DFT results

r2SCAN predicts that tetragonal CsF<sub>6</sub>Rb<sub>2</sub>Sc [I4/m, tetragonal] (remark: doubtful) has a directional harmonic mean hole mass ⟨1/m<sub>h</sub>*⟩⁻¹ of 3.570 m₀.